Simulation summary

A surface Al atom (bonded to 5 O, and to Br of the adsorbate; 0.1 Å below the adsorbate-free surface's top heavy atom) beside reacted HBr (split into Br (on Al) and H (on O)) on clean α-Al2O3(1-102) slab (coverage 0.82 per nm²) was studied in r2SCAN on r2SCAN+rVV10 geometries (remark: other products may be lower), where its Al Bader charge (ground state) equals 2.48 e and its Bader charge of Al with the core hole (hole charge included) equals 2.78 e.
Within r²SCAN, the Hf–N complex (Hf_Al–N_i) in AlN (charge 0, atom: Al with 5 N at 1.90 to 1.93 Å, 1.9 Å from the defect) is found to have a net Bader charge on Al in the ground state of 2.43 e and a change in Al Bader charge relative to the perfect crystal of 0.03 e.
A surface Al atom (bonded to 9 Al, and to Si of the adsorbate; 0.2 Å above the adsorbate-free surface's top heavy atom) beside the adsorbed product of the step SiH3(NiPr2) → SiH3* + NiPr2* on pristine aluminum (111) substrate (coverage 0.91 per nm²) was studied in r2SCAN on r2SCAN+rVV10 geometries (remark: the product may have lower forms), where its Al Bader charge (ground state) equals 0.63 e and its Bader charge of Al with the core hole (hole charge included) equals -1.01 e.